HSE06-D3(BJ)//r2SCAN+rVV10 run on fluorinated rutile SnO2(110) slab with 9.3 surface F per nm², reaction Sn(CH3)* + 3 F* → Sn vacancy + SnF3(CH3)(g) at a top Sn atom (originally bonded to 5 O and 1 F), in-plane supercell area: 1.29 nm2 (remark: not checked against measurements; a state may be metastable; sensitive to the slab's thickness) finished: desorption energy (E_des) of the etch product = 5.54 eV